Within HSE06, Te_Si in diamond cubic Si (charge +1, spin 1/2, about Td symmetry, nucleus: Si with 3 Si at 2.34 Å and 1 Te at 2.65 Å, with the most spin, mean of 4 alike) (remark: probably depends on the cell's size; sensitive to the k-mesh) is found to have a net spin on the atom (in its Voronoi cell) of 0.087 electrons, a net s spin on the atom (in its PAW sphere) of 0.002 electrons and a net p spin on the atom (in its PAW sphere) of 0.029 electrons.